compound, space group, system, method, K0 [GPa], observed
CsBr, P6₃/mmc, started as P63/mmc, PBEsol, 12, "CsBr (CsCl structure, Pm-3m): bulk modulus = 15.93 GPa (293 K, adiabatic, ultrasonic pulse)"
ordered Rb₀.₆Na₀.₄I, Immm, -, HISS, 12, -
Rb₃Cl₂Br, P3̄m1, -, SevenNet-0+D3(BJ) (machine-learned potential), 14, -
Ta₃VWCr, Imm2, -, SevenNet-0 (machine-learned potential), 210, -
hcp Ca, P63/mmc, -, PBEsol, 18, "Ca (fcc, Fm-3m): bulk modulus = 17.2 GPa (298 K, annealed)"
TaPdS₂, P6̄m2, -, PBEsol, 129, -
Al6PAs2Sb3, P3m1, -, PBEsol, 62, -
K2Sb2SSe3, P1, -, LDA, 20, -
LiNi₄Sb, F4̄3m, -, PBEsol, 147, -
PtPdIn, C2/m, -, MACE-MPA-0 (machine-learned potential), 140, -
Ag₄C₂SO₅, Pm, -, PBEsol, 50, -
Cd5ZnS4Se2, Pmm2, -, SevenNet-0 (machine-learned potential), 51, -
Mn₃Co₅RuBi₃, Imm2, -, MACE-MPA-0 (machine-learned potential), 152, -
Zr₆PtAl₂, P6̄2m, -, PBEsol, 115, -
BaCaAuAg, F-43m, -, HSE06, 31, -
BaAl2AgSi, I4mm, -, PBEsol, 67, -
Zr₂CSb, P6₃/mmc, -, PBEsol, 144, -
D022 MoNi₃, -, -, PBEsol, 260, -
Sc₅Ru, C2/m, -, PET-MAD-S 1.6 (machine-learned potential), 64, -
BeMn₃O₆, R3, -, PBEsol, 124, -
CsLiHgS₂, I4̄m2, -, PET-MAD-S 1.6 (machine-learned potential), 26, -
MgMnSn, P4/nmm, -, HSE06, 52, -
Ti2Si3C5, R3m, -, PET-OMAD-S (machine-learned potential), 186, -
SrCaI₂Br₂, P1̄, -, SevenNet-0 (machine-learned potential), 21, -
MoNi₅, P6̄2m, -, PBEsol, 251, -
Hf₂NbVN₂, Pm, -, PBEsol, 224, -
Sc₂Ti₄O₁₁, C2/m, -, MACE-MPA-0 (machine-learned potential), 142, -
Sc₃Ru₂Al, P4/mmm, -, PBEsol, 120, -
CsRb₂KH₄, P4/mmm, -, PBEsol, 12, -
zinc-blende GeC, F4̄3m, -, r²SCAN, 190, -
SrAgAuGe₂, I4̄m2, -, PET-OMat-S (machine-learned potential), 62, -
La₂Ni₂GeAs, P6̄m2, -, PBEsol, 101, -